DFT results

Formula  System  Functional  Remark  Piezoelectrically stiffened longitudinal sound velocity along the c axis [km/s]
wurtzite GaN with Be on 4.17% of the cation sites and Ti on 4.17% of the cation sites  stress-free, one quasi-random Ga44Be2Ti2N48 cell  DFT-HSE06  not checked against measurements  8.14
wurtzite AlN co-doped with Zn (4.17% of cation sites) and Ge (4.17% of cation sites)  stress-free, one quasi-random Al44Zn2Ge2N48 cell  DFT-PBEsol  -  10.42
wz-GaN:Sc (25 at.% of cations) with Sc in unbroken [0001] columns  stress-free, Ga36Sc12N48 cell  DFT-HSE06  not checked against measurements  7.55
Gd-doped wurtzite GaN with Gd on 16.7% of cation sites  (0001) film at -2% biaxial strain, one quasi-random Ga40Gd8N48 cell  DFT-r2SCAN  not checked against measurements  6.92
wurtzite Al0.67Sc0.33N co-doped with Mg (4.17% of cation sites) and Hf (4.17% of cation sites)  stress-free, one quasi-random Al28Sc16Hf2Mg2N48 cell  r²SCAN+rVV10  -  8.12
wurtzite Al0.75Sc0.25N doped with Si (12.5% of cation sites), charge-compensated by cation vacancies (4.17% of cation sites)  stress-free, one quasi-random Al28Sc12Si6N48 cell  DFT-PBEsol  -  8.98
B-doped wurtzite AlN with B on 8.33% of cation sites  stress-free, one quasi-random Al44B4N48 cell  DFT-HSE06  -  11.25
Sc-doped wurtzite AlN with Sc on 41.7% of cation sites  (0001) film at +2% biaxial strain, one quasi-random Al28Sc20N48 cell  DFT (LDA)  not checked against measurements  7.83